Computed values

compound, symmetry, system, theory, remark, result
tetragonal zirconium oxide Zr2O(001) slab, P4_2/mnm, 6.5 Å slab, r²SCAN, -, N(E) within ~0.2 eV of EF 0.675 states/eV per atom
trigonal AlIn3N2P2, P3m1, -, optB88-vdW, -, N(E) within ~0.4 eV of EF 0.071 states/eV per atom
triclinic tin hafnium selenide SnHfSe3, P-1, -, LDA, -, calculated occupied-unoccupied gap 0.020 eV
monoclinic barium palladium antimonide BaPdSb2, P2_1/m, "neutral Pd-site vacancy, supercell of 32 atoms", r²SCAN, -, mean radial shift ⟨Δr⟩ of the defect's first neighbours (negative if inward) -0.001 Å; greatest distance moved by any host atom 0.062 Å
monoclinic ordered Zr0.5Ti0.5Te2, P2/m, "Sc-for-Zr substitution, 1/4 substitution", HSE, -, N(E) within ~0.4 eV of EF 0.172 states/eV per atom
Mg3TiTa3N8, R-3m, "neutral N vacancy (6-fold site), 30-atom cell, from the pure elements", GGA-PBEsol, -, E_f 3.59 eV
monoclinic Sn2Pb3Se2Te3, C2/m, -, GGA-PBEsol, -, formation energy per atom -0.40 eV atom⁻¹
orthorhombic strontium silver aluminum silicide SrAgAl2Si(010) slab, Imm2, 10.9 Å slab, HSE, -, N(E) within ~0.2 eV of EF 0.315 states/eV per atom
orthorhombic silver copper gallium telluride AgCu2GaTe4, Amm2, -, r²SCAN, -, cell length a 4.260 Å; b 8.629 Å; unit cell dimension c 11.99 Å; ρ 6.141 g/cc; mean nearest-neighbor separation 2.566 Å; average bond length from Ag to its 4 closest atoms 2.713 Å
PrCd2 intermetallic, -, "thin (10-10)-oriented layer, approx. thickness 9 Å, Li instead of the outermost Cd", PBEsol+U+SOC, -, work function Φ 3.49 eV
orthorhombic Fe4CoNi3Pt4 intermetallic, Imm2, -, GGA-PBEsol, -, atomic volume 12.5 Å3/atom
YSI, Pmmn, "sheet, 2 layers", r2SCAN+D3(BJ), -, hole effective mass mh* harmonically averaged over directions 0.457 m_e
monoclinic lithium calcium bromide Li2CaBr4(110) slab, C2/m, 16.2 Å slab, LDA, -, ionization energy 7.17 eV
tetragonal PtAu intermetallic, P4/nmm, -, SG4, -, N(E) within ~0.4 eV of EF 0.895 states/eV per atom
hexagonal Mg2RhGa intermetallic, P6_3/mmc, "neutral Ga antisite on the Rh site, supercell of 32 atoms", r²SCAN, -, N(E) within ~0.4 eV of EF 0.410 states/eV per atom
tetragonal Ca2Au4AgAl3 intermetallic, P-4m2, -, LDA, -, N(E) within ~0.4 eV of EF 0.426 states/eV per atom
monoclinic Zn3HgS2Te2, Cm, -, GGA-PBEsol, -, atomic volume 24.9 Å3/atom
tetragonal Ce2Pd2Pb intermetallic, P4/mbm, "(100) surface plane, 7.8 Å slab", HSEsol, -, N(E) within ~0.2 eV of EF 0.978 states/eV per atom
orthorhombic titanium vanadium niobium oxide TiV2NbO8, Cmm2, "W-for-Nb substitution, 1/4 substitution", HSE, -, substitution energy 1.67 eV
tetragonal Pt2CuAl2 intermetallic, P4/mbm, "Au-for-Pt substitution, 1/12 substitution", HSE, -, N(E) within ~0.4 eV of EF 0.193 states/eV per atom
T′-phase lanthanum cuprate, -, -, PBEsol+DMFT, -, largest persistent d-electron local moment in the paramagnet 0.154 μ_B; largest instantaneous d-shell moment m_inst 0.728 μ_B
orthorhombic Ni4La2GeP3, Cmm2, "Sb-for-P substitution (site 3 of 3), 1/9 substitution", r2SCAN+SOC, doubtful: it includes the strain energy of another functional's geometry, substitution energy 0.85 eV
perovskite AlTi3C, -, "Sc-for-Ti substitution, 1/24 substitution", r²SCAN, -, N(E) within ~0.4 eV of EF 0.622 states/eV per atom
HfTiSe4, Imma, "(110) surface, 10.3 Å film", r²SCAN, -, mean nearest-neighbor separation 2.508 Å; film thickness t from the outermost nuclear positions 8.419 Å; minimum interatomic distance 2.424 Å